Compound & Space group & System & Theory & Result \\
\hline
tetragonal Co$_{3}$Pt$_{2}$Si$_{10}$ & I4/mmm & (100) biaxial strain, ε = -1.5% & r²SCAN & density of states within about 0.4 eV of the Fermi level 0.211 states/eV per atom; energy relative to the unstrained cell 6.494 meV/atom; mean in-plane stress, positive in tension -5.007 GPa \\
orthorhombic ordered Ta$_{0.25}$Nb$_{0.75}$Co$_{3}$ & Pmm2 & - & GGA-PBE & density of states within about 0.4 eV of the Fermi level 1.049 states/eV per atom \\